Simulation summary

Q: What does r2SCAN ΔSCF on r2SCAN+rVV10 geometries give for a surface Hf atom (bonded to 4 O and 2 F, and to C of the adsorbate; 1.1 Å below the adsorbate-free surface's top heavy atom) beside intact adsorbed CO on fluorinated m-HfO2(001) with 7.6 bridging F/nm² (coverage 0.95 per nm²) (remark: its lab check passed, but had no case like this; one of several forms of this termination; the surface is metastable, as it has a lower form; its calibration, in a metal, may not carry over; less sure for a transition metal in a compound)?
A: The Hf 4f7/2 binding energy (referenced to the vacuum level of the adsorbate-free surface, calibrated to one measured line) is 22.72 eV.